{"formula": "ScIrGa", "sg": "Pnma, #62", "xc": "optB86b-vdW", "remark": "doubtful: it includes the strain energy of another functional's geometry", "energy of formation [eV/atom]": -0.9}
{"formula": "ScGeO", "sg": "P4/nmm, #129", "xc": "MACE-MPA-0 (machine-learned potential)", "energy of formation [eV/atom]": -2.2}
{"formula": "Sr4Mg3", "sg": "I4/mmm", "xc": "DFT (LDA)", "energy of formation [eV/atom]": 0.0}
{"formula": "V₃S₂", "sg": "I4/mmm, #139", "case": "atomically thin sheet, thickness 1 layer", "xc": "PET-OMAD-S (machine-learned potential)", "remark": "doubtful: it includes the strain energy of another functional's geometry", "energy of formation [eV/atom]": -0.8}
{"formula": "ordered Ta₂Se₀.₂₅S₀.₇₅", "sg": "I4mm, #107", "xc": "r2SCAN+D3(BJ)", "energy of formation [eV/atom]": -0.7}
{"formula": "Sb₂S₂Te", "sg": "R3m, #160", "xc": "vdW-DF3-opt2", "energy of formation [eV/atom]": -0.3}
{"formula": "La₂PdCu", "sg": "Amm2, #38", "xc": "DFT-PBEsol", "energy of formation [eV/atom]": -0.4}
{"formula": "Zr₂PdGa", "sg": "P4/mmm, #123", "xc": "OFR2", "remark": "doubtful: it includes the strain energy of another functional's geometry", "energy of formation [eV/atom]": -0.6}
{"formula": "NiSnSb", "sg": "Pmn2₁, #31", "xc": "DFT (LDA)", "remark": "doubtful: it includes the strain energy of another functional's geometry", "energy of formation [eV/atom]": -0.2}
{"formula": "MgCd₂SSe₂", "sg": "Imm2, #44", "xc": "DFT-PBEsol", "energy of formation [eV/atom]": -0.8}
{"formula": "LuSc₃C₂F₄", "sg": "Cm, #8", "xc": "DFT-r2SCAN", "remark": "doubtful: it relaxed to a cell whose proportions differ from the given one's by over 8%", "energy of formation [eV/atom]": -2.7}
{"formula": "Sc4PdIn3", "sg": "P4/mmm", "xc": "r2SCAN+D3(BJ)", "remark": "doubtful: it includes the strain energy of another functional's geometry", "energy of formation [eV/atom]": -0.7}
{"formula": "AgGaOS", "sg": "P2₁/c, #14", "xc": "SevenNet-l3i5+D3(BJ) (machine-learned potential)", "energy of formation [eV/atom]": -0.9}
{"formula": "Pd₄Te", "sg": "P4̄2₁c, #114", "xc": "DFT-r2SCAN", "energy of formation [eV/atom]": -0.2}
{"formula": "Ti₃Ag", "sg": "P4/nmm, #129", "xc": "DFT-r2SCAN", "energy of formation [eV/atom]": 0.0}
{"formula": "GeSi₂", "sg": "P2₁/m, #11", "xc": "DFT-r2SCAN", "energy of formation [eV/atom]": 0.0}
{"formula": "Ga₃AlP₃As", "sg": "Pmm2, #25", "xc": "r2SCAN+SOC", "remark": "doubtful: it includes the strain energy of another functional's geometry", "energy of formation [eV/atom]": -0.5}
{"formula": "MgYRh", "sg": "Pnma", "xc": "SevenNet-0 (machine-learned potential)", "energy of formation [eV/atom]": -0.7}
{"formula": "CaPd₂Au₄", "sg": "I4/mmm, #139", "xc": "rev-vdW-DF2", "remark": "doubtful: it includes the strain energy of another functional's geometry", "energy of formation [eV/atom]": -0.4}
{"formula": "6H-BaFeO3", "sg": "P63/mmc", "xc": "optB88-vdW", "remark": "doubtful: it includes the strain energy of another functional's geometry", "energy of formation [eV/atom]": -2.3}
{"formula": "Hf4TaN4", "sg": "I4/m", "xc": "r2SCAN+SOC", "remark": "doubtful: it includes the strain energy of another functional's geometry", "energy of formation [eV/atom]": -1.6}
{"formula": "CoRe₂O₈", "sg": "P3̄m1, #164", "case": "atomically thin sheet, thickness 1 layer", "xc": "DFT-HSE06", "remark": "doubtful: it includes the strain energy of another functional's geometry", "energy of formation [eV/atom]": -1.5}
{"formula": "Re₂VSe₅Te", "sg": "Cm, #8", "xc": "rev-vdW-DF2", "energy of formation [eV/atom]": -0.4}
{"formula": "Sr2UCuAgS5", "sg": "Cm", "xc": "MACE-MPA-0 (machine-learned potential)", "energy of formation [eV/atom]": -1.3}
{"formula": "SrAuP", "sg": "P6̄m2, #187", "xc": "DFT-r2SCAN", "energy of formation [eV/atom]": -1.0}
{"formula": "Cu₇Al₃", "sg": "C2/m, #12", "xc": "r2SCAN+D4", "energy of formation [eV/atom]": -0.2}
{"formula": "TaMnNi₃Rh₃", "sg": "Amm2, #38", "xc": "DFT-r2SCAN", "energy of formation [eV/atom]": -0.4}
{"formula": "Ta₂MnCuPt₁₂", "sg": "I4/mmm, #139", "xc": "DFT-PBEsol", "energy of formation [eV/atom]": -0.5}
{"formula": "KRuS₃", "sg": "R3̄m, #166", "xc": "DFT-r2SCAN", "energy of formation [eV/atom]": -0.7}
{"formula": "K₂TlCl₃", "sg": "Immm, #71", "xc": "DFT-PBEsol", "energy of formation [eV/atom]": -1.7}
{"formula": "Ca₂Hf₃ZrIr₄", "sg": "C222, #21", "xc": "BEEF-vdW", "energy of formation [eV/atom]": -0.7}
{"formula": "La4YAu5", "sg": "P4/mmm", "xc": "DFT-PBEsol", "energy of formation [eV/atom]": -0.8}